Calculated properties

crystal, case, functional, remark, quadrupole coupling C_Q of ⁶⁷Zn [MHz]
low-density amorphous InGaZnO4 (5.53 g/cm³), "Zn atom (bonded to 4 O at 1.96 to 2.03 Å), defect-free, quenched sample 5", r2SCAN with semicore states, such values missed their lab check; a learned potential made the glass, 15.0